two-step thermal ALD cycle for Ru on Ru(10$\bar{1}$5) (Ru(cymene)(chd) followed by HCOOH), doses: 10 Pa for 2 s then 100 Pa for 10 s, with 5 s purges, chd: 1,3-cyclohexadiene, cymene: p-cymene | a mean-field microkinetic model on rev-vdW-DF2 (worse than guessing on published processes) (remark: this model missed its lab check; every site acts as a step edge in the model; the precursor already loosens a ligand as it lands; the model has no sink for the precursor's carbon, so any that stays limits growth; no growth of Ru, with solid C favoured; that may be false, as this functional puts deposition too far uphill) | net Ru growth per cycle (100 °C) 0.00 atoms/nm² | net Ru growth per cycle (200 °C) 0.00 atoms/nm² | net Ru growth per cycle (300 °C) 0.00 atoms/nm² | net Ru growth per cycle (400 °C) 0.00 atoms/nm²